Q: What does r²SCAN ΔSCF give for Sb_Ga in CuAu-I ordered In₀.₅Ga₀.₅As (P-4m2) (In and Ga in alternate (001) planes (the real alloy is mostly random), charge +2, atom: In with 4 As at 2.61 to 2.67 Å, 4.2 Å from the defect) (remark: such values missed their lab check, which had only other elements; one k-point can split like atoms by about 0.3 eV)?
A: The In 3d XPS chemical shift relative to the defect-free host is 0.48 eV, the initial-state In 3d binding-energy shift with respect to the pristine crystal is 0.49 eV and the final-state relaxation contribution to the In 3d BE shift from the perfect-lattice value is -0.01 eV.

Task: estimate the r²SCAN-D4/SMD//B3LYP-D4 result for the aqueous cleavage of the Si-N bond of Si(NH2)3-NHSiH3 (a cluster model of silicon nitride) by water (helped by F⁻) (3 further explicit waters, etchant at 1 mol/L, associative path) (remark: this method missed its lab check; ωB97M-V's Si-N barriers are far below those from measured etch rates).
Answer: Gibbs energy of activation at 25 °C taken as the largest increase from the reactants or any preceding minimum 69.7 kJ/mol and lg(k/s⁻¹) per bond from Eyring theory at 25 °C and c(etchant) = 1 mol/L 0.6